First-principles data

unsupported (201) nanosheet comprising 3 cationic layers of antipolar Pbca-HfO2, hkl relative to a 10.0 Å × 5.2 Å × 5.0 Å cell, unpassivated; LDA on r2SCAN+rVV10 geometries (remark: not checked against measurements; the film left that phase as it relaxed, and what it became depends on the search); surface excess energy per unit area relative to the parent crystal, averaged over both sides: 1.686 J m⁻²; ΔE vs. bulk monoclinic (P21/c): 1326.3 meV per cation; absolute vacuum-level difference between the two surfaces: 0.00 eV